We ran r2SCAN on a potassium dopant on a strontium site (K_{Sr}) in SrPt3P (C2/m, no. 12) (1 of 6 replaced) (remark: doubtful: the cells may differ in a second way, such as a distortion that only some of them made, so their differences needn't come from the stated change) and found that its ⟨dNN⟩ (dopant site, 16-fold coordination) is 3.321 angstrom and its volumetric strain based on volume per atom is 0.262 %.
We ran r2SCAN on a niobium dopant on a palladium site (Nb_{Pd}) in Pd2In3 (P-3m1, no. 164) (8.33% Nb doping) and found that its cell parameter a is 4.588 angstrom, its lattice parameter c is 5.558 angstrom, its ⟨dNN⟩ (dopant site, 11-fold coordination) is 2.921 angstrom and its volumetric strain based on volume per atom is 1.488 %.